Simulation summary

## clean Ru(0001), reaction HfI4 → HfI3* + I* at a full inhibitor layer of trimethoxy(propyl)silane (bound by Si(nPr)(OMe)3 → SiC6H15O3* + ½ H2; 1.9 per nm²), A = 1.57 nm² per cell
rev-vdW-DF2//r²SCAN+rVV10 results
remark: not checked against measurements; other bonds change too; the inhibitors move aside, over an unknown barrier
reaction energy from the separated reactants to the adsorbed products: -2.84 eV

## Cu (Fm-3m), (110)[1-10] shear loading, all other σij = 0
RPBE results
remark: not checked against measurements
critical engineering shear strain at the stress peak: 14 %

## InGaZnO4 (amorphous, quench rate = 3 K/ps), Zn atom (bonded to 4 O; 3.95 Å from the defect) at an O vacancy (charge 0; the missing O was bonded to 1 In, 1 Ga and 1 Zn; nearest metals Ga at 1.5 Å, Zn at 1.8 Å, In at 1.8 Å, In at 3.4 Å and Zn at 3.4 Å)
r²SCAN results
remark: not checked against measurements; a learned potential made the glass; with the core hole its sign may differ
Zn 1s binding energy shift without final-state effects, relative to the Zn average in the defect-free film: 0.08 eV
change in the atom's initial-state Zn 1s binding energy on introducing the defect: -0.06 eV

## gaseous TeF4, name: tellurium tetrafluoride
binary-encounter-Bethe (BEB) theory on Hartree-Fock orbitals with an ωB97M-V threshold results
remark: not checked against measurements
200 eV total electron ionisation (EI) cross-section: 6.40 Å²
500 eV total electron ionisation (EI) cross-section: 4.25 Å²
1000 eV total electron ionisation (EI) cross-section: 2.71 Å²

## (101)-oriented α-cristobalite SiO2 with a single-silanol surface concentration of 4.9 × 10¹⁴ cm⁻², C atom (in a molecule with no bond to the surface; bonded to 3 H and N; one of 2 alike) of intact adsorbed HNMe2, surface coverage 0.61 nm⁻²
r²SCAN on r²SCAN+rVV10 geometries results
initial-state Bader charge of C (no core hole): 0.36 e
final-state partial charge on C from Bader analysis, including the charge of the core hole: -0.76 e
increase in the adsorbate's Bader electron population with the core hole (an overestimate of the charge transfer): 0.08
range of initial-state C 1s core-level shifts among like atoms (max − min): 0.23 eV

## zinc-blende GaP (F-43m), H on P's site
G0W0 from r²SCAN + r²SCAN relaxation energies results
remark: a charge may not be stable; not converged with the cell's size; not checked against measurements
(0/-) CTL above the VBM: 1.67 eV
(-/2-) CTL above the VBM: 1.91 eV

## amorphous In-Ga-Zn oxide (In:Ga:Zn = 1:3:2), O atom (neighbours Ga at 1.90 Å (which has 5 O), Ga at 1.94 Å (4 O), Zn at 2.18 Å (4 O), In at 2.25 Å (5 O); 1.91 Å from the defect) at an O vacancy (charge +2; the missing O was bonded to 3 Ga; nearest metals Ga at 1.9 Å, Ga at 1.9 Å, Ga at 2.4 Å, Zn at 2.7 Å and Zn at 3.1 Å)
LAK on r²SCAN geometries results
remark: such values missed their lab check; a learned potential made the glass
¹⁷O NMR quadrupolar coupling parameter C_Q: 2.53 MHz
electric-field-gradient (EFG) asymmetry η: 0.58

## He + Ni system (two neutral atoms in free space), lowest-energy state found, classical scattering from the repulsive branch, as a function of c.m. collision energy
scalar-relativistic PBE0 results
remark: not checked against measurements
cross section for momentum transfer at an energy of 100 eV: 1.11 Å²
cross section for momentum transfer at an energy of 300 eV: 0.545 Å²
cross section for momentum transfer at an energy of 1000 eV: 0.222 Å²
cross section for momentum transfer at an energy of 3000 eV: 0.0792 Å²

## the reaction Al(EtCp)(CH3)2* → Al(EtCp)(CH3)* + CH3* on Al/Ir-terminated IrAl(110)
harmonic transition-state theory on r²SCAN+rVV10//rev-vdW-DF2 results
remark: the same calculation in rev-vdW-DF2 missed its lab check on barriers
lg(k_fwd/s⁻¹) at 200 °C: 10.7
lg(k_fwd/s⁻¹) at 300 °C: 11.1
lg(k_fwd/s⁻¹) at 400 °C: 11.3
lg(k_rev/s⁻¹) at 300 °C, site-normalised, unit coverages: 7.4
log10 of the fraction of gas-phase collisions with the surface that lead to reaction at 300 °C: 0.0

## asymmetric 68° grain boundary (6 1 -13)/(-6 5 -7) in D022 Al3Ti
PBEsol results
remark: not checked against measurements
specific grain boundary energy: 1.37 J m-2

## amorphous Ga-Zn oxide (Ga:Zn = 1:2), Zn atom (bonded to 4 O; 2.52 Å from the defect) at an O vacancy holding one H (charge +1; as H on metal; the missing O was bonded to 4 Zn; nearest metals Zn at 1.8 Å, Zn at 2.0 Å, Zn at 2.5 Å, Zn at 3.0 Å and Ga at 3.0 Å)
LAK on r²SCAN geometries results
remark: such values missed their lab check; a learned potential made the glass
nuclear quadrupole coupling constant C_Q of ⁶⁷Zn: 33.0 MHz

## the gas-phase dissociative ionization e⁻ + AlI3 → AlI2 + I⁺ + 2 e⁻
CCSD(T)//ωB97X-D3(BJ) results
remark: not checked against measurements
Eth (thermochemical, 0 K): 13.56 eV

## gaseous WOF4(OMe2)⁻, doublet, anion of: (dimethyl ether)tetrafluorooxotungsten
ωB97X-D3(BJ) results
net atomic charge of tungsten in the Hirshfeld scheme: 0.61 e
Hirshfeld charge on the terminal O atom bonded to the central W: -0.39 e
Hirshfeld atomic charge of each F: -0.31 e
Hirshfeld charge on the dimethyl ether ligand: 0.02 e
spin population (Hirshfeld) of the tungsten atom: 0.83
unpaired spin population on the terminal O of the central W from Hirshfeld analysis: -0.03

## interfacial Th in the Ir(111)/bcc-Ta(110) coincidence-lattice supercell, A = 0.77 nm² per solute, coincidence lattice of 6:5 surface meshes, azimuthal rotation 19.5°, Ta strained by 0.8% and -1.3%
RPBE results
remark: the same calculation in r2SCAN missed its lab check; an idealized interface, with no sites tried inside the Ta; the conductor would break within itself first
Rice-Wang change in work of separation per solute atom, solute on the Ir fracture surface (negative if embrittling): -3.20 eV

## amorphous form of Ga2O3, O atom (neighbours Ga at 1.83 Å (which has 4 O), Ga at 1.99 Å (5 O), Ga at 2.09 Å (5 O), Ga at 2.09 Å (5 O)), quenched structure 3, no defects, broadening of 1 eV, energy axis shifted so the ZnO peak matches experiment
r²SCAN with half a core hole results
remark: not checked against measurements; a learned potential made the glass
X-ray absorption cross-section σ at O K-edge peak 1 of 2: 1.24 Mb
O K-edge XAS intensity at the top of peak 2 of 2 (as a cross section): 1.08 Mb

## CH3CH2CH3/Ir(111) adsorption system
detailed balance with unit sticking on rev-vdW-DF2 results
remark: this method missed its lab check on binding energies
log10 k_des(200 °C) in s⁻¹: 11.1
log10 k_des(300 °C) in s⁻¹: 11.7
log10 k_des(400 °C) in s⁻¹: 12.2

## the gas-phase dissociation SiMe3(vinyl) → SiMe2(vinyl) + CH3
PBE0-D3(BJ)//ωB97X-D3(BJ) results
remark: not checked against measurements
bond dissociation energy at 0 K: 3.69 eV

## amorphous In-Ga-O with In:Ga = 1:1, Ga atom (bonded to 4 O at 1.80 to 1.88 Å), melt-quench model no. 4, without defects
LAK on r²SCAN geometries results
remark: such values missed their lab check; a learned potential made the glass
NQCC C_Q for Ga-71: 8.2 MHz

## gaseous B(SiMe3)Cl2⁺, doublet, cation of: dichloro(trimethylsilyl)borane
ωB97X-D3(BJ) results
net atomic charge of boron in the Hirshfeld scheme: 0.19 e
Hirshfeld charge on the trimethylsilyl ligand: 0.57 e
Hirshfeld atomic charge of each Cl: 0.12 e
spin population (Hirshfeld) of the boron atom: 0.34
Hirshfeld spin population on the trimethylsilyl ligand: 0.39
per-atom Cl Hirshfeld spin population: 0.14

## bare RuAl (110) substrate, I atom (bonded to Hf, and to Al and 2 Ru of the surface; one of 2 alike) of intact adsorbed HfI4, surface coverage 1.00 nm⁻²
r²SCAN on r²SCAN+rVV10 geometries results
remark: partly dissociated, with a bond stretched by over 18%
initial-state Bader charge of I (no core hole): -0.50 e
final-state partial charge on I from Bader analysis, including the charge of the core hole: -0.08 e
increase in the adsorbate's Bader electron population with the core hole (an overestimate of the charge transfer): 0.72

## substitutional Cl on the O site in amorphous In-Ga-O (In:Ga = 1:2), for EF at the conduction band minimum and ½Cl2 and ½O2 reservoirs, at the oxygen site formerly bound to gallium at 1.84 and 1.88 Å and indium at 2.17 Å
DD-PBE0 results
remark: a learned potential made the glass; not checked against measurements; one site in one model
defect formation energy E^f[X^q] for q = +1: 2.69 eV

## short-circuited metal-ferroelectric-metal capacitor of P4mm BaTiO3(001) with RuO2-terminated SrRuO3(001) as the metal, 17 cation planes thick, ending in BaO, at -2% biaxial strain, cubic perovskite SrRuO3 strained to fit the film, abrupt single-domain model, at the interface that the polarization points toward
r²SCAN+rVV10 results
remark: not checked against measurements
d(outermost film cations–first electrode plane): 1.97 Å
rumpling of the electrode's first atomic plane: 0.01 Å
total Bader charge in the interface-side half of the electrode slab: -2.04 e/nm²
average Bader charge of the film's outermost O atoms: -1.21 e
largest outward offset of the film's O from its terminal cation layer: -0.15 Å

## amorphous Ga-Zn oxide (Ga:Zn = 1:1), Ga atom (bonded to 4 O at 1.80 to 1.87 Å), defect-free, quenched sample 1
r²SCAN with semicore states results
remark: such values missed their lab check; a learned potential made the glass
NQCC C_Q for Ga-71: 18.0 MHz

## the aqueous reaction H3PO4 + Al(OH)2(OAlF2(H2O))(H2O) → P(O)(OH)2(OAlF2(H2O)) + Al(OH)3(H2O), undissociated molecules at 1 mol/L in pure water, no explicit solvent
LC-ωPBE-D3(BJ)/SMD//B3LYP-D4 results
remark: checked against only a few measurements
free energy of reaction ΔGr (T = 25 °C): 4.6 kJ/mol

## gas-phase electron-impact dissociative ionization e + MgI(NH2) → MgI⁺ + NH2 + 2e
ωB97M-V//ωB97X-D3(BJ) results
remark: not checked against measurements
Eth (thermochemical, 0 K): 10.94 eV

## aluminum-doped o-HfO2 (Pbcn), dopant content 6.25% of cation sites, compensating oxygen-vacancy content 1.56% of oxygen sites, cell and ions relaxed to zero stress, single Hf30Al2O63 SQS cell
PBEsol results
remark: not checked against measurements
minimum pseudocubic lattice parameter: 4.894 Å
bpc (apc ≤ bpc ≤ cpc): 5.170 Å
longest cell edge in the pseudocubic setting: 5.663 Å

## hydroxylated wurtzite ZnO(0001) (5.6 bridging OH/nm²), Zr atom (in Cl3Zr; bonded to 3 Cl, and to 2 O of the surface) of the adsorbed product of the step O-H* + ZrCl4 → O-ZrCl3* + HCl, surface coverage 0.92 nm⁻²
PBEsol ΔSCF on r²SCAN+rVV10 geometries results
remark: its lab check passed, but had no case like this; the slab has an unscreened polarization field; the slab's own field lowers the top's lines by roughly 0.2 eV against the substrate's; its calibration, in a metal, may not carry over; the product may have lower forms; less sure, as electrons probably drifted into a level that the hole pulls down; less sure for a transition metal in a compound
Zr 3d5/2 binding energy (referenced to the vacuum level of the adsorbate-free surface, calibrated to one measured line): 184.39 eV

## the aqueous cleavage of the Si-O bond of Si(OH)F2-OSiH3 (a cluster model of SiO2) by water (helped by HF), 3 further explicit waters, etchant at 1 mol/L, associative path
ωB97M-V/SMD//B3LYP-D4 results
remark: this method missed its lab check
Gibbs free energy of the third intermediate (adduct) relative to the separated reactants at 25 °C: 48.5 kJ/mol
G(TS4) − G(separated reactants) for Si-O cleavage at 25 °C: 51.8 kJ/mol
relative free energy of the product complex (PC) at 25 °C, with the sum of the isolated reactants set to zero: 34.5 kJ/mol

## gas-phase ion-pair formation e⁻ + OsMe2 → OsMe⁺ + CH3⁻ + e⁻
r²SCAN-D4//ωB97X-D3(BJ) results
remark: not checked against measurements
Eth (thermochemical, 0 K): 10.63 eV

## CoAl (Pm-3m), B bound to the Co vacancy, 8 Al and 6 Co around B, counting Co vacancy formation relative to pure Co, B supplied by B2H6 with loss of H2
r²SCAN results
remark: not checked against measurements; run without spin, though r2SCAN would give the crystal moments
heat of solution without zero-point correction: 3.14 eV
solution energy E_sol including zero-point energy: 2.75 eV

## SiH3SiHSiH3* → SiH3SiH* + SiH3* on Co/Si-terminated CoSi(100)
harmonic transition-state theory on optB88-vdW//rev-vdW-DF2 results
remark: the same calculation in rev-vdW-DF2 missed its lab check on barriers
lg(k_fwd/s⁻¹) at 200 °C: 2.7
lg(k_fwd/s⁻¹) at 300 °C: 4.5
lg(k_fwd/s⁻¹) at 400 °C: 5.8
lg(k_rev/s⁻¹) at 300 °C, site-normalised, unit coverages: 8.5

## a-Si3N4 surface bearing 4.3 NH2 groups and 4.3 NH groups per nm², inhibitor layer of ethanethiol (bound by EtSH + NH2* → C2H5S* + NH3), A = 1.16 nm², θ = 0.9 molecules nm⁻²
r²SCAN+rVV10 results
remark: one patch of a glass that a learned potential made; the slab has a lower form; this layer may not form
covered area fraction (van der Waals spheres): 0.21
diameter of the widest gap between adsorbed molecules: 9.6 Å
average elevation of the molecules' outermost atoms above the surface: 2.0 Å